Simulation summary

Calculations on an Y_Zr + V_O complex at the (010)-plane 180° domain wall in Pca2₁ orthorhombic ZrO₂ (with the tetragonal pattern reversed and the polar layers in register, which is locally Pbca, charge +1, defect at (0, 0, 0) and (0.25, -0.25, -0.25) of the non-polar parent's cell, 3-fold O site, one defect per 54 Å² of wall) with HSE06 on r²SCAN+rVV10 geometries (remark: not checked against measurements; the defect partly reverses its neighbours; the defect changes its form as the wall passes; a layer can be half reversed, so the wall's places are only nominal; uncorrected for its images' field, which can attract the wall) yield a defect–wall interaction energy, with attraction counted as positive of -0.065 eV.
With ωB97M-V/SMD//B3LYP-D4 with no outer waters and a literature proton hydration energy, we obtain for the aqueous half-reaction [Co(C5H7O2)(H2O)4]²⁺ + e⁻ ⇌ [Co(C5H7O2)(H2O)4]⁺ (ligand, in any protonation state: acetylacetonate) (remark: this method missed its lab check; the method's mean absolute error on like measurements is 0.49 V; a ligand is largely a radical, so the oxidation state is only formal) a standard-state reduction potential referenced to SHE of 1.63 V.
Calculations on heavily Sb-doped 4H-SiC (P6_3mc) with 2.08% substitution on the C sublattice (1.0×10²¹ cm⁻³) (periodic array of neutral dopants, site beside 4 Si (hexagonal), at the undoped r2SCAN lattice, site symmetry 3m, no spin-orbit coupling) with HSE06 on r²SCAN geometries (remark: this method missed its lab check; another form is close in energy, and other methods may prefer it) yield a theoretical band-gap change ΔEg for jellium electron doping of the pure host to the same carrier concentration of -0.034 eV, an electron optical mass in the jellium-doped pure host at equal carrier density of 0.416 m_e and an unscreened ωp of the jellium-compensated pristine host at equal electron concentration of 1.83 eV.
Calculations on the aqueous conversion of [Fe(C6H6O7)(H2O)4]⁺ (octahedral, sextet, ligand bound by 1 alcohol O and 1 carboxyl O, protonated at carboxyl O ×2) to [Fe(C6H6O7)(H2O)3]⁺ (octahedral, sextet, ligand bound by 1 alcohol O and 2 carboxyl O, protonated at carboxyl O ×2) (balanced by liquid water; ligand, in any protonation state: citrate) with LC-ωPBE-D3(BJ)/SMD//B3LYP-D4 with no outer waters (remark: not checked against measurements) yield a standard-state Gibbs free energy change (25 °C) of -3.8 kJ/mol.
With rev-vdW-DF2, we obtain for dissociation of adsorbed Nb(CH₃)Cl₂ into Nb(CH₃)Cl* and Cl* on Si-terminated NbSi₂(101̄2) (remark: this method puts whole depositions too far uphill; the surface itself rearranges) a ΔrE for separately adsorbed species of -0.02 eV.
Calculations on gaseous B(OH2)⁻ (singlet, in loosely held pieces, anion of: aquaboron) with ωB97X-D3(BJ) yield a harmonic vibrational frequency of mode 1 of 6 (ascending order) of 78 cm⁻¹, a harmonic vibrational frequency of mode 2 of 6 (ascending order) of 235 cm⁻¹, a harmonic vibrational frequency of mode 3 of 6 (ascending order) of 528 cm⁻¹, a harmonic vibrational frequency of mode 4 of 6 (ascending order) of 541 cm⁻¹, a harmonic vibrational frequency of mode 5 of 6 (ascending order) of 1752 cm⁻¹ and a harmonic vibrational frequency of mode 6 of 6 (ascending order) of 4271 cm⁻¹.
Calculations on SiCl4 adsorbed on amorphous Si₂N₂O functionalized with NH₂ at 1.7/nm², OH at 3.4/nm² and NH at 3.4/nm² (1.18 nm² cell) with transition-state theory on rev-vdW-DF2//r²SCAN+rVV10 (remark: not checked against measurements; one patch of a glass that a learned potential made; the slab has a lower form) yield a kB T² d ln k_des/dT for molecular desorption at 250 °C of 0.27 eV, a log10(k_des/s⁻¹) for molecular desorption at 150 °C of 12.4 and a log10(k_des/s⁻¹) for molecular desorption at 250 °C of 13.0.
With RPBE//rev-vdW-DF2, we obtain for the reaction Ta(CH3)Br4* → TaBr4* + CH3* on Al-terminated Al3Ta(110) (remark: this method puts whole depositions too far uphill) a ΔrE for separately adsorbed species of -0.99 eV.
With RPBE//rev-vdW-DF2, we obtain for HI* → H* + I* on Al/Sc-terminated Al₃Sc(111) (remark: the saddle is mainly another motion than the bond's breaking) a forward barrier Ea,fwd, referenced to the adsorbed reactant of 0.09 eV and a transition-state energy referenced to the vapor-phase reactant of -0.01 eV.
Calculations on MoCl5 adsorbed on clean Mo(110) surface (1.12 nm² cell) with rev-vdW-DF2//r²SCAN+rVV10 (remark: this method missed its lab check on desorption; a lower, reacted state exists; its electronic state is in doubt) yield a molecular ΔE_ads (negative for binding) of -6.31 eV.
With binary-encounter-Bethe (BEB) theory on Hartree-Fock orbitals with an ωB97M-V threshold, we obtain for gaseous AlMe(nPr) (name: methyl(propyl)aluminium) (remark: not checked against measurements) an electron-impact total ionization cross section (TICS) at 50 eV of 14.4 Å², an electron-impact total ionization cross section (TICS) at 70 eV of 14.9 Å², an electron-impact total ionization cross section (TICS) at 100 eV of 14.1 Å², an electron-impact total ionization cross section (TICS) at 200 eV of 10.8 Å², an electron-impact total ionization cross section (TICS) at 500 eV of 6.18 Å² and an electron-impact total ionization cross section (TICS) at 1000 eV of 3.71 Å².
With r²SCAN-D4/SMD//B3LYP-D4 with 12 explicit outer waters, we obtain for the aqueous equilibrium [TiF3(OH)(H2O)2] + HF ⇌ [TiF4(H2O)2] + H2O (remark: not checked against measurements, and ωB97M-V/SMD's mean absolute error on binding constants is 1.8 log units) a decadic logarithm of Keq at 25 °C of 3.9.
Calculations on TiO₂ in the rutile structure with Ti partially replaced by Al and Ta (1 and 1, respectively, in 8 formula units) (lowest arrangement found, (001) film at +2% biaxial strain, space group Cm, the ideal rutile cell's axes a ≤ b) with r²SCAN+rVV10 (remark: not checked against measurements) yield an a-axis lattice constant of 4.672 Å, a b-axis length of 4.672 Å, a unit-cell dimension c of 2.925 Å, a V/Z of 31.92 Å3 and a maximum absolute deviation of the lattice angles α, β, γ from 90° of 0.3 deg.
With ωB97M(2)//PBE0-D3(BJ), we obtain for the gas-phase reaction ReCp(CO)3 → ReCp(CO)2 + CO (remark: not checked against measurements) a BDE_298 of 290.2 kJ/mol.
Calculations on the reaction (EtCp)* → cyclo[C(CHCH3)CHCHCHCH]* + H* on Rh(211) with optB88-vdW//rev-vdW-DF2 (remark: the same calculation in rev-vdW-DF2 missed its lab check) yield a forward barrier Ea,fwd, referenced to the adsorbed reactant of 0.44 eV.
Calculations on Ag in place of one Ir atom in the top plane of the stepped Ir(211) surface with rev-vdW-DF2 yield a h_Ag above the clean-surface top atomic plane of 0.31 Å, an Ag displacement from the ideal lattice site of 0.32 Å, a minimum Ag–Ir interatomic distance of 2.84 Å, an atoms-in-molecules (AIM) charge of silver of 0.12 e and a maximum displacement of the host atoms of 0.09 Å.